First-principles data

[ωB97M-V//ωB97X-D3(BJ)] gaseous CH2Cl2, name: dichloromethane (remark: not checked against measurements): adiabatic electron affinity (the anion is in loosely held pieces) = 0.59 eV
[PBE0-D3(BJ)//ωB97X-D3(BJ)] gaseous SiF(OEt), name: ethoxofluorosilicon (remark: not checked against measurements; the ion is at best metastable): adiabatic electron affinity = 0.13 eV, anion vertical detachment energy = 0.50 eV
[r²SCAN-D4//ωB97X-D3(BJ)] gaseous TiCl2(OH), name: dichloro(hydroxo)titanium (remark: not checked against measurements; a structure keeps a stray imaginary mode): adiabatic electron affinity = 1.20 eV, anion vertical detachment energy = 1.65 eV
[B2GP-PLYP-D3(BJ)//ωB97X-D3(BJ)] gaseous SiMe2(nPr), name: dimethyl(propyl)silicon: adiabatic electron affinity = 0.87 eV
[ωB97M-V//ωB97X-D3(BJ)] gaseous Sn(dmap), name: (1-dimethylamino-2-propoxo)tin (remark: not checked against measurements): adiabatic electron affinity (the anion is rearranged) = 0.28 eV
[ωB97M-V//ωB97X-D3(BJ)] gaseous SbH2Et, name: ethyldihydridoantimony (remark: not checked against measurements; the ion is at best metastable): adiabatic electron affinity = -0.74 eV, anion vertical detachment energy = 0.30 eV
[ωB97M-V//ωB97X-D3(BJ)] gaseous SnH(C2H4), name: (ethylene)hydridotin (remark: not checked against measurements): adiabatic electron affinity = 1.28 eV
[r²SCAN-D4//ωB97X-D3(BJ)] gaseous ZrI2, name: zirconium diiodide (remark: not checked against measurements; a ground state's spin is unsure): adiabatic electron affinity = 1.51 eV
[ωB97M-V//ωB97X-D3(BJ)] gaseous SnH2(NHtBu), name: (tert-butylamido)dihydridotin (remark: not checked against measurements): adiabatic electron affinity = 1.86 eV
[PBE0-D3(BJ)//ωB97X-D3(BJ)] gaseous Ga(allyl), name: (allyl)gallium (remark: not checked against measurements; more diffuse functions might bind the anion more; the ion is at best metastable): adiabatic electron affinity (the anion is rearranged) = 0.07 eV, anion vertical detachment energy (the anion is rearranged) = 0.19 eV
[B2GP-PLYP-D3(BJ)//ωB97X-D3(BJ)] gaseous AlCl2(Me-amd), name: dichloro(N,N'-dimethylacetamidinato)aluminium (remark: not checked against measurements; the ion is at best metastable; a dipole-bound anion wouldn't show in this basis): adiabatic electron affinity = -0.13 eV
[r²SCAN-D4//ωB97X-D3(BJ)] gaseous ClO2, name: chlorine dioxide (remark: this method's mean absolute error is over its lab check's limit): adiabatic electron affinity = 1.84 eV
[ωB97M-V//ωB97X-D3(BJ)] gaseous Ti(OMe)2(SMe), name: (methanethiolato)dimethoxotitanium (remark: not checked against measurements): adiabatic electron affinity = 0.54 eV
[PBE0-D3(BJ)//ωB97X-D3(BJ)] gaseous SiMe2(iBu), name: isobutyldimethylsilicon (remark: this method's mean absolute error is over its lab check's limit): adiabatic electron affinity = 0.81 eV
[ωB97M-V//ωB97X-D3(BJ)] gaseous SiF3(OH), name: trifluoro(hydroxy)silane (remark: not checked against measurements; the ion is at best metastable): adiabatic electron affinity = -0.66 eV, anion vertical detachment energy = 1.94 eV
[PBE0-D3(BJ)//ωB97X-D3(BJ)] gaseous CrCl, name: chromium monochloride (remark: not checked against measurements; a ground state's spin is unsure): adiabatic electron affinity = 1.13 eV, anion vertical detachment energy = 1.33 eV